Computed values

Calculations on La2YLuO6 [P-6m2] with PBEsol yield a bulk modulus of 108 GPa. With PET-MAD-S 1.6 (machine-learned potential), we obtain for SnHg$_2$GeAs$_3$P [P1] a bulk modulus of 61 GPa. Calculations on In2GaAl2P5 [R3m] with PBEsol yield a bulk modulus of 77 GPa. Calculations on Ga$_3$MgBa [I$\bar{4}$m2] with HSE06 yield a bulk modulus of 45 GPa. Calculations on CaCu$_2$GeS$_2$Te$_2$ [Fmm2] with SevenNet-l3i5 (machine-learned potential) yield a bulk modulus of 45 GPa. Calculations on MgPbSn4Se6 [P2/m] with SevenNet-l3i5 (machine-learned potential) yield a bulk modulus of 49 GPa. Calculations on Hg$_5$MgSe$_4$Te$_2$ [P31m] with PET-OMat-S+D3(BJ) (machine-learned potential) yield a bulk modulus of 44 GPa. Calculations on Mn3Fe2 [P4/mmm] with PBEsol yield a bulk modulus of 241 GPa. With PET-OMat-S (machine-learned potential), we obtain for Pd$_2$YLa [Fm$\bar{3}$m] a bulk modulus of 77 GPa. Calculations on Pd$_2$HfLa [P4/mmm] with PBEsol yield a bulk modulus of 108 GPa. With PBEsol, we obtain for alpha-cadmium sulfate a bulk modulus of 62 GPa. With MACE-MPA-0+D3(BJ) (machine-learned potential), we obtain for Sn$_3$Zr$_2$S$_7$Se$_3$ [P3m1] a bulk modulus of 38 GPa. With PBEsol, we obtain for YNi2Ge [P63/mmc] a bulk modulus of 104 GPa. With PET-OMat-S (machine-learned potential), we obtain for NaK2AgO2 [I4/mmm] a bulk modulus of 29 GPa. Calculations on AgBaSi$_6$ [P4/mmm] with PBEsol yield a bulk modulus of 77 GPa. Calculations on GaMoY [P4/nmm] with HSE06 yield a bulk modulus of 108 GPa. With PET-OMat-S (machine-learned potential), we obtain for CdHg3SSe2Te [Cm] a bulk modulus of 41 GPa. With HISS, we obtain for InSrBa [F$\bar{4}$3m] a bulk modulus of 18 GPa. With PBEsol, we obtain for CoCrTa$_2$ [Fm$\bar{3}$m] a bulk modulus of 238 GPa. With PET-MAD-S 1.6 (machine-learned potential), we obtain for CdCuAg4 [C2/m] a bulk modulus of 87 GPa. Calculations on ScNiCoIn [F-43m] with GAM yield a bulk modulus of 102 GPa. Calculations on ZnAuMg [Imma] with PET-OMat-S (machine-learned potential) yield a bulk modulus of 87 GPa. With SevenNet-0 (machine-learned potential), we obtain for Fe$_4$TiTa [F$\bar{4}$3m] a bulk modulus of 139 GPa. With HSE06, we obtain for GaAg$_2$Ba [R$\bar{3}$m] a bulk modulus of 39 GPa.